{"compound": "a-HfO2 with an OH site density of 6.7 sites/nm²", "system": "reaction O-H* + HfCl4 → O-HfCl3* + HCl at a full inhibitor layer of butylphosphonic acid (bound by BuPO3H2 + OH* → PC4H10O3* + H2O; 3.3 per nm²), 1.19 nm² of surface per supercell", "method": "ωB97M-V//r2SCAN+rVV10", "remark": "not checked against measurements; one patch of a glass that a learned potential made", "reaction energy before product desorption, relative to the separated reactants [eV]": -0.73, "reaction energy to the fully separated products, referenced to the separated reactants [eV]": -0.92}
{"compound": "the reaction CNH* → NH* + C* on Si-terminated PtSi(011) (axes b < a < c)", "method": "rev-vdW-DF2", "remark": "not checked against measurements; the surface itself rearranges", "reaction energy with each species adsorbed separately [eV]": 0.92}
{"compound": "the reaction C2H2* → 2 CH* on Rh(111) precovered with 15.9 Si per nm²", "system": "1.01 nm² cell", "method": "r2SCAN+rVV10//rev-vdW-DF2", "remark": "not checked against measurements; the slab's lower magnetic state isn't used", "reaction energy with each species adsorbed separately [eV]": -0.64}
{"compound": "a-SiO2 with an OH site density of 4.1 sites/nm²", "system": "reaction O-H* + GaMe3 → O-GaMe2* + CH4 (GaMe3 = trimethylgallium), 1.45 nm² of surface per supercell", "method": "optB88-vdW//r2SCAN+rVV10", "remark": "not checked against measurements; one patch of a glass that a learned potential made; the slab has a lower form", "reaction energy before product desorption, relative to the separated reactants [eV]": -1.84, "reaction energy to the fully separated products, referenced to the separated reactants [eV]": -1.73, "by-product desorption energy [eV]": 0.11}
{"compound": "Cl atom transfer from adsorbed Ta(CH3)Cl to the Si-terminated TaSi2(10-12) surface, leaving Ta(CH3)*", "method": "optB88-vdW//rev-vdW-DF2", "remark": "this method puts whole depositions too far uphill", "reaction energy with each species adsorbed separately [eV]": 0.36}
{"compound": "clean molybdenum (110) surface", "system": "reaction InMe3 → InCH3* + CH3* + CH3* (in which further bonds part too; InMe3 = trimethylindium), 1.12 nm² of surface per supercell", "method": "optB88-vdW//r2SCAN+rVV10", "remark": "not checked against measurements; other bonds change too", "reaction energy before product desorption, relative to the separated reactants [eV]": -3.86}
{"compound": "reaction Al(acac)Cl* → AlCl* + acac* on Al-terminated θ-CuAl2(001)", "system": "acac: acetylacetonate", "method": "RPBE//rev-vdW-DF2", "remark": "this method puts whole depositions too far uphill; the surface itself rearranges", "reaction energy with each species adsorbed separately [eV]": 0.62}
{"compound": "the reaction CH2C* → CHC* + H* on Al/Ni-terminated NiAl(110)", "method": "optB88-vdW//rev-vdW-DF2", "remark": "not checked against measurements", "reaction energy with each species adsorbed separately [eV]": 0.21}
{"compound": "otherwise H-covered (11-20) surface of 4H-SiC", "system": "reaction BH3(g) → BH2* + H* (dissociative adsorption; BH2 goes to the C atom and H to the Si atom) at two bonded surface atoms (bare Si and bare C), slab model with a 1.07 nm² lateral cell", "method": "rev-vdW-DF2//r2SCAN+rVV10", "remark": "not checked against measurements", "ΔE_rxn from the separated reactants to the product [eV]": -3.03}
{"compound": "cyclo[CH2CH2CH2CH2CH2]* → cyclo[CH2CH2CH2CH2CH]* + H* on Si-terminated RhSi(011) (MnP type, b < a < c)", "method": "r2SCAN+rVV10//rev-vdW-DF2", "remark": "not checked against measurements", "reaction energy with each species adsorbed separately [eV]": -0.45}
{"compound": "reaction Ti(CH3CH(CH3)O)N* + H* → TiN* + CH3CH(CH3)OH* on N/Ti-terminated TiN(100)", "method": "optB88-vdW//rev-vdW-DF2", "remark": "this method puts whole depositions too far uphill", "reaction energy with each species adsorbed separately [eV]": 1.54}
{"compound": "TaN(10-11) surface reaction Ta(NH3)I2* → Ta(NH3)I* + I* (ε phase, N-terminated slab)", "method": "optB88-vdW//rev-vdW-DF2", "remark": "this method puts whole depositions too far uphill", "reaction energy with each species adsorbed separately [eV]": -0.16}
{"compound": "the reaction AlH(N(CH3)2)2* → Al(N(CH3)2)2* + H* on Al/Co-terminated CoAl(110)", "method": "RPBE//rev-vdW-DF2", "remark": "this method puts whole depositions too far uphill", "reaction energy with each species adsorbed separately [eV]": 0.00}
{"compound": "conversion of the ring species cyclo[CCCH2CH2CCH(O)CH2CH2]* to cyclo[CCCH2CH2CH(O)CCHCH2]* with release of H* onto Ir(211)", "method": "rev-vdW-DF2", "remark": "not checked against measurements", "reaction energy with each species adsorbed separately [eV]": -0.60}
{"compound": "the reaction CHCHCHC* → CHCHC* + CH* on Ru(0001) precovered with 11.8 O per nm²", "system": "1.02 nm² cell", "method": "rev-vdW-DF2", "remark": "not checked against measurements; the layer rearranges into a higher form than its reference, and a lower one may exist", "reaction energy with each species adsorbed separately [eV]": 0.14}
{"compound": "Br atom transfer from adsorbed SiBrI2 to the Si-terminated NbSi2(10-12) surface, leaving SiI2*", "method": "r2SCAN+rVV10//rev-vdW-DF2", "remark": "not checked against measurements; the surface itself rearranges", "reaction energy with each species adsorbed separately [eV]": -0.79}